Simulation summary

CmO₂ (Fm3̄m), (3 1 1) face, 9.7 Å slab | r²SCAN (remark: doubtful) | work function 4.9 eV
AlB2P3 (P3m1), Se substituting for P (site 4 of 6), 1 in 18 | MS2 (remark: doubtful: it includes the strain energy of another functional's geometry) | substitution energy 0.9 eV
La₂H₂Cl₃I (P3m1), S atom occupying a Cl lattice site (site 2 of 3), on 1 of 12 sublattice sites | r2SCAN+D3(BJ) | net spin moment of the cell 1 μB | largest spin moment on one atom 0.725 μB
HfNi4P2 (P42/mnm) | PBEsol+DMFT | largest lasting moment of a d shell in the paramagnet 0.074 μB | largest instantaneous moment of a d shell 0.993 μB
TiCr₂MnSe₆ (R3), Zn atom occupying a Cr lattice site (site 1 of 2), on 1 of 6 sublattice sites | SCAN+rVV10 | net spin moment of the cell 1 μB | largest spin moment on one atom 4.170 μB
Al₁₂Mn (Im3̄), Au atom occupying an Al lattice site, 4.17% Au substitution | LDA | density of states within about 0.4 eV of the Fermi level 0.343 states/eV per atom
Ru₂Zr₃Si₄ (C2/m), (0 1 0) face, 6.0 Å slab | HSE | theoretical band gap 0.0 eV
ScCu3Ag2 (R3m) | r²SCAN | density 8.284 g/cm³ | mean distance to the nearest neighbour 2.632 Å | lattice constant a 4.959 Å | lattice constant c 12.74 Å | mean distance from Cu to its 6 nearest neighbours 2.507 Å | mean distance from Ag to its 6 nearest neighbours 2.732 Å
In₃RuY (Pm3̄m), neutral Ru antisite on the In site (14-fold site), pure-element reservoirs, 30-atom supercell | HSE (remark: doubtful: it includes the strain energy of another functional's geometry) | formation energy 1.7 eV
Ga₄Pt₃RuY₂ (P4̄m2), neutral Ru antisite on the Pt site (5-fold site), supercell size: 40 atoms | LDA | density of states within about 0.4 eV of the Fermi level 0.519 states/eV per atom
WCoSr₂O₆ (P2₁/c), neutral W antisite on the Co site, supercell size: 40 atoms | GGA-PBEsol | density of states within about 0.4 eV of the Fermi level 0.315 states/eV per atom | spin polarisation near the Fermi level -35.18 % | net spin moment of the cell 8.487 μB | largest spin moment on one atom 2.322 μB
NiAu, (001) film, about 14 Å thick, with Ag for the outermost Au | MS0 (remark: doubtful) | work function 4.2 eV
AuSc (Pm3̄m), Cd atom occupying a Sc lattice site, on 1 of 16 sublattice sites | HSE | density of states within about 0.4 eV of the Fermi level 0.494 states/eV per atom
Pd₂ScY (Fm3̄m) | GGA-PBEsol | lowest optical phonon at the zone centre (negative if imaginary) 70.08 cm⁻¹
Zn₂SnCdTe₄ (C2/m), (1 0 0) face, 6.8 Å slab | HSE (remark: doubtful: it includes the strain energy of another functional's geometry) | surface energy 0.2 J/m2
orthorhombic FeYO₃ (Pnma), (0 0 1) face, 7.7 Å slab | GGA-PBEsol | mean distance to the nearest neighbour 1.967 Å | distance between the film's outermost nuclei 7.042 Å | shortest distance between two atoms 1.864 Å
ScRuPb2O6 (P21/c), neutral Sc-on-Pb antisite, 40-atom cell | HSEsol (remark: not the ground state) | net spin moment of the cell 11 μB | largest spin moment on one atom 1.648 μB
MnNb2S6 (C2/m), sheet, 2 layers | r2SCAN+rVV10 (remark: not the ground state) | cleavage energy 0.4 J/m2
ordered Ca₃Sn₀.₂₅Si₀.₇₅O (Pm) | HSE | theoretical band gap 0.5 eV
Ti2V3C4 (C2/m), (001) surface, 19.0 Å film | r²SCAN | surface energy 2.4 J/m2
CaLaAgSi3 (Fmmm), As substituting for Si (site 1 of 2), 1 in 12 | r2SCAN+SOC | density of states within about 0.4 eV of the Fermi level 0.359 states/eV per atom
MgSc2SnN4 (Pmm2), Ti substituting for Sc (site 1 of 2), 1 in 8 | GAM | theoretical widest gap near the Fermi level 0.813 eV | theoretical gap between filled and empty levels 0.000 eV
ZrBr₂I₂ (P1̄), neutral interstitial Cu atom, supercell size: 30 atoms | r2SCAN+D3(BJ) | theoretical widest gap near the Fermi level 1.536 eV | theoretical gap between filled and empty levels 0.514 eV
Co₄NbZr₂Ge₄ (Imm2) | GGA-PBEsol | density of states within about 0.4 eV of the Fermi level 0.703 states/eV per atom | shear modulus (Hill average) 96.18 GPa | Young's modulus (Hill average) 247.1 GPa | highest zone-centre vibration of the computed cell 313.2 cm⁻¹ | energy of mixing from Nb3Co4Ge4 and Zr3Co4Ge4 in the Immm structure -10.85 meV/atom | Poisson's ratio (Hill average) 0.284